- rhombohedral ZnInGaO$_4$ in R3m, no. 160, Ir$_\text{Zn}$ center, modeled as ordered, q = +3 defects at 1E20/cm³, no phonon scattering by electrons or holes: PBEsol (partly with r2SCAN force constants) + T-matrix and Boltzmann transport (remark: the same calculation in r2SCAN missed its lab check on dopants that give free carriers; the real, disordered material conducts heat much less well) ⟨τ$_{ph}$-def⁻¹⟩ at 0.5 THz (mass difference only) 0.024 ns⁻¹, ⟨τ$_{ph}$-def⁻¹⟩ at 1 THz (mass difference only) 0.53 ns⁻¹, ⟨τ$_{ph}$-def⁻¹⟩ at 1.5 THz (mass difference only) 5.3 ns⁻¹, ⟨τ$_{ph}$-def⁻¹⟩ at 2 THz (mass difference only) 75 ns⁻¹, ⟨τ$_{ph}$-def⁻¹⟩ at 3 THz (mass difference only) 52 ns⁻¹, ⟨τ$_{ph}$-def⁻¹⟩ at 4 THz (mass difference only) 35 ns⁻¹